Simulation summary

monoclinic hafnia, Hg replacing Hf (Hg_Hf), total magnetic moment 1 μB for q = -3 and 0 μB for q = -4, metastable configuration at q = -4 by DD-r2SCAN + one-dimensional multiphonon theory with HSE06 coupling (remark: one charge is never the lowest (negative U); one vibration describes it poorly; the repulsion is overstated; such values missed their lab check badly, and real capture can be far faster) -> σn (direct multiphonon, 300 K, q = -3) 1e-21 cm²
β-silicon nitride (space group P63/m, No. 176), Bi replacing Si (Bi_Si), spin magnetic moments of 1 and 0 μB in charge states -2 and -3, respectively by HISS + one-dimensional multiphonon theory with HSE06 coupling (remark: it has rearranged away from the named sites; one vibration describes it poorly; the repulsion is overstated; depends on where the coupling is taken; such values missed their lab check badly, and real capture can be far faster) -> σn (direct multiphonon, 300 K, q = -2) 1.2e-19 cm²
4H-silicon carbide (space group P63mc, No. 186), Pt interstitial (Pt_i), spin magnetic moments of 1 and 0 μB in charge states -1 and -2, respectively by DD-r2SCAN + one-dimensional multiphonon theory with HSE06 coupling (remark: such values missed their lab check badly, and real capture can be far faster) -> σn (direct multiphonon, 300 K, q = -1) 9.8e-17 cm²
diamond cubic silicon, complex formed by a substitutional Sb impurity and a substitutional Se impurity (Sb_Si–Se_Si), spin magnetic moments of 0 and 1 μB in charge states +1 and 0, respectively by r2SCAN + one-dimensional multiphonon theory with HSE06 coupling (remark: it has rearranged away from the named sites; depends on the cell's size; from an extrapolated curve; such values missed their lab check badly, and real capture can be far faster) -> σn (direct multiphonon, 300 K, q = +1) 3.6e-14 cm²